ZnHgSe$_{2}$ (#115) / PBEsol+D3(BJ) / formation enthalpy: -0.32 eV per atom
γ-manganese dioxide (#12) / PBEsol+U (remark: not the ground state) / magnetic moment per atom: 1.00 μB per atom
TaNbS (#99) / vdW-DF-cx / volume: 16.7 A^3/atom
Mg5ZnSSe5 (R3) / MVS / calculated bandgap energy: 3.87 eV
C$_{5}$As$_{4}$ (#161) / rev-vdW-DF2 / directionally averaged hole effective mass (harmonic mean): 0.713 m₀
Sc$_{2}$HfNiCu$_{2}$Al$_{3}$ (#38) / PET-OMat-S (machine-learned potential) / formation enthalpy: -0.51 eV per atom
C$_{20}$H$_{16}$Br$_{2}$ (#2), 6 GPa / DD-r2SCANH / calculated E$_{g}$ (direct): 4.892 eV
CsB$_{3}$S$_{5}$ (#1) / DFT-PBEsol / directionally averaged hole effective mass (harmonic mean): 1.816 m₀
Co3Pt2 (P-3m1), +1.5% biaxial strain in the (0001) plane / WC / DOS within ~0.2 eV of E$_{F}$: 1.042 states/eV per atom / spin polarization near the Fermi level: -38.65 % / maximum spin magnetic moment on a single atom: 1.878 μ_B
LuCuCoP2 (I-4m2) / mBEEF / R at 589 nm: 45.13 % / real refractive index (589 nm): 2.933 / extinction coefficient at 589 nm: 2.431 / real refractive index (193 nm): 2.123 / extinction coefficient at 193 nm: 2.079
KGaBiH (#156) / r2SCAN+D3(BJ) / volume: 25.2 A^3/atom
YTi$_{3}$N$_{4}$ (#194), in the unit cell of YHf$_{3}$N$_{4}$ / DFT-PBEsol / DOS within ~0.4 eV of E$_{F}$: 0.459 states/eV per atom / VRH shear modulus G: 104.4 GPa / aggregate Young's modulus Y (VRH): 244.8 GPa / C11: 267.3 GPa / C12: 61.63 GPa / C13: 39.96 GPa
carbon dioxide (CO$_{2}$) (#136), 4 GPa / HSE06+D3 (remark: doubtful: two programs disagree under rVV10) / calculated E$_{g}$ (direct): 9.255 eV / directionally averaged hole effective mass (harmonic mean): 2.179 m₀
Ga$_{4}$Al$_{4}$Te$_{3}$SeS$_{4}$ (#156), -4.5% [11$\bar{2}$0] uniaxial strain / rev-vdW-DF2 / strain energy: 14.16 meV per atom / stress along the uniaxial loading direction (positive for tension): -4.047 GPa
Mn3Ir4Ga (Pmmm) / DFT-PBEsol (remark: doubtful; without LO-TO splitting) / highest optical phonon frequency at Γ: 248 1/cm
Ca2Ni3As (R-3m) / DFT (r2SCAN) / lattice parameter a: 5.189 Å / c: 12.24 Å / ρ$_{calc}$: 5.779 g/cm³ / mean nearest-neighbour (NN) spacing: 2.678 Å / minimum first-shell distance around As: 2.531 Å / longest As bond length in the first coordination shell: 2.531 Å